DFT results

LiCl(100) on a GeS(100) substrate by r²SCAN+rVV10 with HSE06 band edges -> ΔEv (LiCl relative to GeS) -2.61 eV, ΔEc (LiCl relative to GeS) 3.60 eV
ScVO4(101) covered by TiO2(110) (P42/mnm), coincidence cell 3 by r²SCAN+rVV10 -> separation work 0.745 J m⁻², minimum atom–atom distance between film and substrate 1.91 Å, interface dipole Δ 0.745 eV
ScZrTiReOs2 in P4mm, No. 99, partner: MgO(001) by r²SCAN+rVV10 -> work of adhesion Wad on MgO(001) (r2SCAN+rVV10) 2.08 J m⁻²
Cmcm DyCl3(001) on P4/nmm BiOCl(001) by r²SCAN+rVV10 -> separation work 0.153 J m⁻², minimum atom–atom distance between film and substrate 3.39 Å, interface dipole Δ -0.113 eV
Mo(110) on Sn-ended Ti2SnC(0001) (211 MAX structure) by r²SCAN+rVV10 -> ideal work of separation (W_sep) 3.48 J m⁻², adhesion energy Wad (capped at twice the metal's surface energy) 3.48 J m⁻², angle of contact 88.1 °, interfacial spacing d 2.38 Å
Sm2O2S(0001) covered by BaO(100), coincidence cell 3 by r²SCAN+rVV10 -> separation work 0.593 J m⁻², minimum atom–atom distance between film and substrate 2.19 Å, interface dipole Δ -1.15 eV
Fm-3m Au(100) on P21/c Ag2SiS3(001) by r²SCAN+rVV10 with HSE06 band edges (remark: this method failed a lab check: a barrier's change between two metals on one substrate) -> Schottky barrier to the conduction band 1.19 eV, Schottky barrier to the valence band 1.32 eV
CuAlTe2(110) covered by Cr2AlC(0001) by r²SCAN+rVV10 (remark: this method failed a lab check: work of separation) -> separation work 2.36 J m⁻²
P4/mmm TiAl(101) on Pnma MoO3(100) by r²SCAN+rVV10 (remark: this method failed a lab check: work of separation) -> separation work 3.44 J m⁻²
V2B3 in Cmcm by DFT-r2SCAN -> calculated Eg 0.00 eV
WSi2(110)/Si3Ge(110) [diamond structure (100)] Schottky contact by r²SCAN+rVV10 with HSE06 band edges (remark: this method failed a lab check: a barrier's change between two metals on one substrate) -> Schottky barrier to the conduction band 0.400 eV, Schottky barrier to the valence band 0.425 eV
MgPdP in F-43m, No. 216, (111) slab by DFT-r2SCAN -> E_surf 0.73 J m⁻²
Fddd TiGe2(001) on Fm-3m CaSe(100) by r²SCAN+rVV10 with HSE06 band edges (remark: this method failed a lab check: a barrier's change between two metals on one substrate) -> Schottky barrier to the conduction band 1.02 eV, Schottky barrier to the valence band 1.83 eV
rhombohedral GeTe(11-20) covered by Ta(110) by r²SCAN+rVV10 (remark: this method failed a lab check: work of separation) -> separation work 2.78 J m⁻²
Im-3m Mo(111) on P63mc ZnS(0001)A [4H polytype] by r²SCAN+rVV10 with HSE06 band edges (remark: this method failed a lab check: a barrier's change between two metals on one substrate) -> Schottky barrier to the conduction band 1.41 eV, Schottky barrier to the valence band 2.03 eV
Ru3ZnGaAl in P4mm, No. 99 by DFT-r2SCAN -> V/N 13.4 Å3/atom